{"compound": "a-SiO2 with an OH site density of 4.1 sites/nm²", "system": "(cyclopentadienyl)tris(dimethylamido)hafnium adsorbed on a full inhibitor layer of butyltrihydroxysilane (bound by Si(nBu)(OH)3 + H* → SiC4H11O2* + H2O; 2.8 per nm²), 1.45 nm² cell", "method": "transition-state theory on optB88-vdW//r²SCAN+rVV10", "remark": "not checked against measurements; one patch of a glass that a learned potential made; the slab has a lower form; with estimated vibrations", "Arrhenius parameter E_a of molecular desorption at 250 °C [eV]": 1.21, "log10 of the first-order rate constant for molecular desorption in s⁻¹ at 150 °C": 4.6, "log10 of the first-order rate constant for molecular desorption in s⁻¹ at 250 °C": 7.4, "log10 of the first-order rate constant for molecular desorption in s⁻¹ at 350 °C": 9.3}
{"compound": "amorphous Si3N4 surface with 4.3 NH2 nm⁻² and 4.3 NH nm⁻²", "system": "RuO4 adsorbed on a full inhibitor layer of CF3COOH (bound by CF3COOH + NH2* → C2O2F3* + NH3; 3.4 per nm²), 1.16 nm² cell", "method": "transition-state theory on r²SCAN+rVV10", "remark": "not checked against measurements; one patch of a glass that a learned potential made; the slab has a lower form; with estimated vibrations", "Arrhenius parameter E_a of molecular desorption at 250 °C [eV]": 0.50, "log10 A (s⁻¹), molecular desorption, 250 °C": 15.4, "log10 of the first-order rate constant for molecular desorption in s⁻¹ at 150 °C": 9.4, "log10 of the first-order rate constant for molecular desorption in s⁻¹ at 250 °C": 10.6, "log10 of the first-order rate constant for molecular desorption in s⁻¹ at 350 °C": 11.4}
{"compound": "clean (110) facet of W", "system": "bis(tert-butylimido)bis(dimethylamido)molybdenum adsorbed on a full inhibitor layer of pyridine (bound by pyridine → C5H4N* + ½ H2; 4.7 per nm²), less one molecule per cell,, 1.48 nm² cell", "method": "transition-state theory on r²SCAN+rVV10", "remark": "not checked against measurements; with estimated vibrations", "Arrhenius parameter E_a of molecular desorption at 250 °C [eV]": 1.11, "log10 A (s⁻¹), molecular desorption, 250 °C": 19.7, "log10 of the first-order rate constant for molecular desorption in s⁻¹ at 150 °C": 6.4, "log10 of the first-order rate constant for molecular desorption in s⁻¹ at 250 °C": 9.0, "log10 of the first-order rate constant for molecular desorption in s⁻¹ at 350 °C": 10.7}
{"compound": "a-Al2O3 with an OH site density of 7.2 sites/nm²", "system": "Mo(C6H6)2 adsorbed on a full inhibitor layer of aniline (bound by aniline + OH* → C6H6N* + H2O; 4.5 per nm²), less one molecule per cell,, 1.11 nm² cell", "method": "transition-state theory on rev-vdW-DF2//r²SCAN+rVV10", "remark": "not checked against measurements; a structure isn't fully relaxed; one patch of a glass that a learned potential made; the slab has a lower form; with estimated vibrations", "Arrhenius parameter E_a of molecular desorption at 250 °C [eV]": 0.46, "log10 of the first-order rate constant for molecular desorption in s⁻¹ at 150 °C": 10.9, "log10 of the first-order rate constant for molecular desorption in s⁻¹ at 250 °C": 12.0, "log10 of the first-order rate constant for molecular desorption in s⁻¹ at 350 °C": 12.7}